Computed values

orthorhombic WK₃N₃ in #63 by DFT (r2SCAN) -> theoretical density 4.10 g cm⁻³, cohesive energy of the solid 4.14 eV atom⁻¹
monoclinic Rb₂As₄O₇ in #5 by DFT (r2SCAN) -> theoretical density 3.43 g cm⁻³, formation energy with respect to competing phases 3 meV/atom, cohesive energy of the solid 4.02 eV atom⁻¹
monoclinic PdMnAgF₅ in #6 by r2SCAN+U -> theoretical density 5.16 g cm⁻³, formation energy with respect to competing phases 106 meV/atom
monoclinic AlTlTe₂ in #12 by r2SCAN+rVV10 -> theoretical density 6.15 g cm⁻³, formation energy with respect to competing phases 67 meV/atom, cohesive energy of the solid 3.26 eV atom⁻¹
orthorhombic Be₂MgCl₆ in #43 by DFT-PBE -> theoretical density 1.62 g cm⁻³, cohesive energy of the solid 3.53 eV atom⁻¹
tetragonal Zn₂NI in #122 by DFT (r2SCAN) -> theoretical density 5.76 g cm⁻³, formation energy with respect to competing phases 23 meV/atom, cohesive energy of the solid 2.57 eV atom⁻¹
NpRuZn in Imma by DFT-PBE -> theoretical density 13.06 g cm⁻³, formation energy with respect to competing phases -6 meV/atom, cohesive energy of the solid 4.45 eV atom⁻¹, density of states at the Fermi level 1.66 per eV per atom
rhombohedral FePb₂SbO₆ in #146 by DFT (r2SCAN) -> theoretical density 8.90 g cm⁻³, formation energy with respect to competing phases 56 meV/atom, cohesive energy of the solid 4.45 eV atom⁻¹